DFT results

Formula & Case & Functional & Remark & Result \\
\hline
hydroxylated α-cristobalite SiO2(101) with 4.9 single silanols per nm² & reaction O-AlMe2* + O3 → O-AlMe(CH2-OOOH)* (oxidant's insertion; following O-H* + AlMe3 → O-AlMe2* + CH4; the grafted Al is bonded to one O and one OH of the surface), surface cell area 1.63 nm² & transition-state theory on rev-vdW-DF2//r2SCAN+rVV10 & not checked against measurements; a lower path may exist; one determinant describes ozone poorly & log10 of the rate of crossing the barrier in s⁻¹ (from the gas at 1 Torr, per free site, 100 °C) -3.4; log10 of the rate of crossing the barrier in s⁻¹ (from the gas at 1 Torr, per free site, 200 °C) -2.2; log10 of the rate of crossing the barrier in s⁻¹ (from the gas at 1 Torr, per free site, 300 °C) -1.5; log10 of the rate of crossing the barrier in s⁻¹ (from the gas at 1 Torr, per free site, 400 °C) -0.9; log10 of the rate constant of crossing the barrier in s⁻¹ (from the adsorbed state, 100 °C) 1.7; log10 of the rate constant of crossing the barrier in s⁻¹ (from the adsorbed state, 200 °C) 3.9 \\
Si(111), with one H on each top Si atom & etch step (*Si)3SiH + HBr(g) → (*Si)2SiHBr + *SiH (HBr breaking the Si-Si back bond), 1.15 nm² cell & transition-state theory on ωB97M-V//r2SCAN+rVV10 & r2SCAN+rVV10 missed its lab check on barriers & log10 of the rate of crossing the barrier in s⁻¹ (from the gas at 1 Torr, per free site, 25 °C) -24.2; log10 of the rate of crossing the barrier in s⁻¹ (from the gas at 1 Torr, per free site, 250 °C) -12.5; log10 of the rate of crossing the barrier in s⁻¹ (from the gas at 1 Torr, per free site, 600 °C) -6.1; log10 of the rate constant of crossing the barrier in s⁻¹ (from the adsorbed state, 25 °C) -16.6 \\
H/Si(001)-(2×1), H-covered everywhere but the reaction site & reaction SiH3Cl(g) → SiH3* + Cl* (dissociative adsorption; SiH3 goes to the Ge atom and Cl to the Si atom) at neighbouring atoms of two dimers in one row (bare Si and bare Ge), surface cell area 2.36 nm² & transition-state theory on rev-vdW-DF2//r2SCAN+rVV10 & r2SCAN+rVV10 missed its lab check on barriers & log10 of the rate of crossing the barrier in s⁻¹ (from the gas at 1 Torr, per free site, 400 °C) 4.0; log10 of the rate of crossing the barrier in s⁻¹ (from the gas at 1 Torr, per free site, 600 °C) 3.6; log10 of the rate of crossing the barrier in s⁻¹ (from the gas at 1 Torr, per free site, 800 °C) 3.4; log10 of the rate of crossing the barrier in s⁻¹ (from the gas at 1 Torr, per free site, 1000 °C) 3.3; log10 of the rate constant of crossing the barrier in s⁻¹ (from the adsorbed state, 400 °C) 10.3; log10 of the rate constant of crossing the barrier in s⁻¹ (from the adsorbed state, 600 °C) 10.9 \\
amorphous Si3N4 with 4.3 F and 4.3 NH per nm² & etch step (*N)SiF3 + COF2(g) → *N(COF) + SiF4(g) (COF2 breaking the last Si-N back bond; once the site has reacted with 2 HF), at the Si that starts bonded to F at 1.57, F at 1.58, F at 1.58 and N at 1.67 Å, whose 1.67 Å bond breaks, 1.16 nm² cell & transition-state theory on HSE06-D3(BJ)//r2SCAN+rVV10 & r2SCAN+rVV10 missed its lab check on barriers; its edge-sharing tetrahedra may be unusually reactive; one patch of a glass that a learned potential made; one site of one small amorphous model; the surface is metastable, as it has a lower form & log10 of the rate of crossing the barrier in s⁻¹ (from the gas at 1 Torr, per free site, 25 °C) -32.7; log10 of the rate of crossing the barrier in s⁻¹ (from the gas at 1 Torr, per free site, 250 °C) -18.7; log10 of the rate of crossing the barrier in s⁻¹ (from the gas at 1 Torr, per free site, 600 °C) -11.1; log10 of the rate constant of crossing the barrier in s⁻¹ (from the adsorbed state, 25 °C) -28.6; log10 of the rate constant of crossing the barrier in s⁻¹ (from the adsorbed state, 250 °C) -12.1; log10 of the rate constant of crossing the barrier in s⁻¹ (from the adsorbed state, 600 °C) -3.3 \\
(110) face of germanium capped with hydrogen atoms & reaction Si2H6(g) + H* → SiH3* + SiH4(g) (exchange with a surface group; the molecule's Si atom gives one of its own H atoms to the leaving group, and takes the surface's) at a surface Ge atom, surface cell area 1.36 nm² & transition-state theory on ωB97M-V//r2SCAN+rVV10 with a CCSD(T) cluster correction & not checked against measurements & log10 of the rate of crossing the barrier in s⁻¹ (from the gas at 1 Torr, per free site, 300 °C) -12.2; log10 of the rate of crossing the barrier in s⁻¹ (from the gas at 1 Torr, per free site, 400 °C) -9.9; log10 of the rate of crossing the barrier in s⁻¹ (from the gas at 1 Torr, per free site, 500 °C) -8.2; log10 of the rate constant of crossing the barrier in s⁻¹ (from the adsorbed state, 300 °C) -4.3; log10 of the rate constant of crossing the barrier in s⁻¹ (from the adsorbed state, 400 °C) -1.8; log10 of the rate constant of crossing the barrier in s⁻¹ (from the adsorbed state, 500 °C) 0.1 \\
GaAs(100)-(2×2), ending in As dimers with one H each & etch step *AsH + HCl(g) → Cl (on 2 Ga) + *AsH-H (HCl splitting its H-Cl bond), surface unit cell of 1.28 nm² & transition-state theory on r2SCAN+rVV10 & not checked against measurements & log10 of the rate of crossing the barrier in s⁻¹ (from the gas at 1 Torr, per free site, 25 °C) -5.7; log10 of the rate of crossing the barrier in s⁻¹ (from the gas at 1 Torr, per free site, 250 °C) -1.9; log10 of the rate of crossing the barrier in s⁻¹ (from the gas at 1 Torr, per free site, 600 °C) 0.2; log10 of the rate constant of crossing the barrier in s⁻¹ (from the adsorbed state, 25 °C) -1.6; log10 of the rate constant of crossing the barrier in s⁻¹ (from the adsorbed state, 250 °C) 4.4; log10 of the rate constant of crossing the barrier in s⁻¹ (from the adsorbed state, 600 °C) 7.5 \\
O(2×1)/Mo(110) (θ = 0.50 ML, threefold hollow) & reaction NH3 → NH2* + H* (dissociative adsorption), surface cell area 1.12 nm² & transition-state theory on RPBE//r2SCAN+rVV10 & r2SCAN+rVV10 missed its lab check on barriers & log10 of the rate of crossing the barrier in s⁻¹ (from the gas at 1 Torr, per free site, 300 °C) -2.3; log10 of the rate of crossing the barrier in s⁻¹ (from the gas at 1 Torr, per free site, 400 °C) -1.6; log10 of the rate constant of crossing the barrier in s⁻¹ (from the adsorbed state, 100 °C) -0.3; log10 of the rate constant of crossing the barrier in s⁻¹ (from the adsorbed state, 200 °C) 2.4; log10 of the rate constant of crossing the barrier in s⁻¹ (from the adsorbed state, 300 °C) 4.2; log10 of the rate constant of crossing the barrier in s⁻¹ (from the adsorbed state, 400 °C) 5.4 \\
clean α-MoO3(010) surface & ligand transfer O* + COCl2 → O-COCl* + Cl*, which hands Cl to a top Mo atom (originally bonded to 6 O), surface unit cell of 1.29 nm² & transition-state theory on r2SCAN+rVV10 & not checked against measurements; the slab may be too thin & log10 of the rate of crossing the barrier in s⁻¹ (from the gas at 1 Torr, per free site, 150 °C) -15.7; log10 of the rate of crossing the barrier in s⁻¹ (from the gas at 1 Torr, per free site, 250 °C) -12.5; log10 of the rate of crossing the barrier in s⁻¹ (from the gas at 1 Torr, per free site, 350 °C) -10.3; log10 of the rate constant of crossing the barrier in s⁻¹ (from the adsorbed state, 150 °C) -8.0; log10 of the rate constant of crossing the barrier in s⁻¹ (from the adsorbed state, 250 °C) -4.2; log10 of the rate constant of crossing the barrier in s⁻¹ (from the adsorbed state, 350 °C) -1.6 \\
amorphous AlF3 & ligand transfer F* + SiCl2(CH3)2 → Cl* + SiFCl(CH3)2, which hands Cl to a top Al atom (originally bonded to 5 F), 1.39 nm² cell & transition-state theory on rev-vdW-DF2//r2SCAN+rVV10 & r2SCAN+rVV10 missed its lab check on barriers; a higher saddle may lie on the way; one site of one small amorphous model; the barrier may be largely the molecule's release from another site & log10 of the rate of crossing the barrier in s⁻¹ (from the gas at 1 Torr, per free site, 150 °C) -4.6; log10 of the rate of crossing the barrier in s⁻¹ (from the gas at 1 Torr, per free site, 250 °C) -3.7; log10 of the rate of crossing the barrier in s⁻¹ (from the gas at 1 Torr, per free site, 350 °C) -3.1; log10 of the rate constant of crossing the barrier in s⁻¹ (from the adsorbed state, 150 °C) -3.3; log10 of the rate constant of crossing the barrier in s⁻¹ (from the adsorbed state, 250 °C) -0.4; log10 of the rate constant of crossing the barrier in s⁻¹ (from the adsorbed state, 350 °C) 1.6 \\
hydroxylated rutile SnO2(110) with 4.7 terminal and 4.7 bridging OH groups per nm² & reaction O-GaMe2* + H2O → O-GaMe(OH)* + CH4 (co-reactant's ligand exchange; following O-H* + GaMe3 → O-GaMe2* + CH4; the grafted Ga is bonded to one O and one OH of the surface), surface cell area 1.29 nm² & transition-state theory on HSE06-D3(BJ)//r2SCAN+rVV10 & r2SCAN+rVV10 missed its lab check on barriers; sensitive to the slab's thickness & log10 of the rate of crossing the barrier in s⁻¹ (from the gas at 1 Torr, per free site, 100 °C) -4.5; log10 of the rate of crossing the barrier in s⁻¹ (from the gas at 1 Torr, per free site, 200 °C) -3.0; log10 of the rate of crossing the barrier in s⁻¹ (from the gas at 1 Torr, per free site, 300 °C) -1.9; log10 of the rate of crossing the barrier in s⁻¹ (from the gas at 1 Torr, per free site, 400 °C) -1.2; log10 of the rate constant of crossing the barrier in s⁻¹ (from the adsorbed state, 100 °C) -3.7; log10 of the rate constant of crossing the barrier in s⁻¹ (from the adsorbed state, 200 °C) 0.0 \\